Calculated properties

r²SCAN+SOC predicts that cubic Ba₂ZnIn(110) surface [Fm-3m, no. 225] (11.6 Å slab) has a DOS within ~0.2 eV of EF of 0.819 states/eV per atom.
HISS gives orthorhombic Pd₃Se(100) surface [Cmcm, no. 63] (3.8 Å slab) a DOS within ~0.2 eV of EF of 0.336 states/eV per atom.
r²SCAN+SOC predicts that HfTi2Al2 [P4/mbm] has a DOS within ~0.2 eV of EF of 0.961 states/eV per atom.
WC predicts that orthorhombic ZnSn₄(110) surface [Ccce, no. 68] (11.3 Å slab) has a DOS within ~0.2 eV of EF of 0.386 states/eV per atom.
DFT-LDA gives the (110) surface of Ag4CuAl3 [P2/m] (9.8 Å film) a DOS within ~0.2 eV of EF of 0.292 states/eV per atom.
v2-sregTM gives the (100) surface of CaPtPdGa2 [P4/nmm] (6.1 Å film) (remark: doubtful) a DOS within ~0.2 eV of EF of 0.406 states/eV per atom.
optB88-vdW gives a slab model of the (10-10) surface of Nb₆CN₂ (ca. 9 Å thick, in the ordered crystal's own setting, outermost Nb sites occupied by Ti) a DOS within ~0.2 eV of EF of 0.519 states/eV per atom.
r²SCAN+rVV10 gives cubic ZrCoNiZn(110) surface [F-43m, no. 216] (8.5 Å slab) a DOS within ~0.2 eV of EF of 0.665 states/eV per atom.
GGA-PBEsol gives the (001) surface of Pd2B [Pnnm] (4.7 Å film) a DOS within ~0.2 eV of EF of 0.457 states/eV per atom.
GGA-PBEsol gives the (11-20) surface of BaNiGe2 [R-3m] (6.1 Å film) a DOS within ~0.2 eV of EF of 0.665 states/eV per atom.
HSE06 hybrid DFT predicts that the (100) surface of BaRu2Ge2 [Fddd] (11.0 Å film) has a DOS within ~0.2 eV of EF of 0.312 states/eV per atom.
GGA-PBEsol gives monoclinic Mg₃Au₂Zn₄(010) surface [C2/m, no. 12] (6.4 Å slab) a DOS within ~0.2 eV of EF of 0.392 states/eV per atom.
HSE06 hybrid DFT predicts that rhombohedral IrRh₂Ni₂Al₅(11-20) surface [R3m, no. 160] (6.2 Å slab) (remark: doubtful) has a DOS within ~0.2 eV of EF of 0.365 states/eV per atom.
N12 gives the (0001) surface of Cu3Si2 [R-3m] (9.8 Å film) a DOS within ~0.2 eV of EF of 0.420 states/eV per atom.
HSE06 hybrid DFT gives hexagonal Zr₆GaBi₂ [P-62m, no. 189] a DOS within ~0.2 eV of EF of 0.279 states/eV per atom.
HISS gives tetragonal VWSn(110) surface [I4/mmm, no. 139] (8.9 Å slab) a DOS within ~0.2 eV of EF of 0.346 states/eV per atom, a DOS spin polarization near EF of -35.08 % and a largest local spin magnetic moment μ_spin of 2.128 μ_B.
r2SCAN meta-GGA gives tetragonal Ta₅WRu₄ [P4/mmm, no. 123] a DOS within ~0.2 eV of EF of 0.953 states/eV per atom.
r2SCAN meta-GGA gives tetragonal Sc₂ZrIn(100) surface [I4/mmm, no. 139] (13.1 Å slab) a DOS within ~0.2 eV of EF of 1.535 states/eV per atom.
r²SCAN+D3(BJ) predicts that tetragonal IrPd₂Zn₅(100) surface [I4/mmm, no. 139] (3.9 Å slab) (remark: doubtful) has a DOS within ~0.2 eV of EF of 0.463 states/eV per atom.
vdW-DF2 predicts that rhombohedral Ti₂Ru₄PtAl₃(11-20) surface [R3m, no. 160] (6.4 Å slab) has a DOS within ~0.2 eV of EF of 0.678 states/eV per atom.
DFT-LDA predicts that a slab model of the (100) surface of Ru₄Ir₄Co (ca. 8 Å thick, in the ordered crystal's own setting, outermost Ir sites occupied by Rh) has a DOS within ~0.2 eV of EF of 1.355 states/eV per atom, a DOS spin polarization near EF of -3.35 % and a largest local spin magnetic moment μ_spin of 0.391 μ_B.
MS1 gives cubic ScZrPtPd [F-43m, no. 216] a DOS within ~0.2 eV of EF of 0.772 states/eV per atom and an average Fermi velocity of 4.702 10⁵ m/s.
r2SCAN meta-GGA predicts that the (110) surface of MnAu4Ag [P4/mmm] (9.5 Å film) (remark: not the ground state) has a DOS within ~0.2 eV of EF of 0.396 states/eV per atom, a DOS spin polarization near EF of -12.91 % and a largest local spin magnetic moment μ_spin of 4.473 μ_B.
HSE06 hybrid DFT gives tetragonal Pd₂In₃(100) surface [P4/mbm, no. 127] (3.6 Å slab) (remark: doubtful) a DOS within ~0.2 eV of EF of 0.464 states/eV per atom.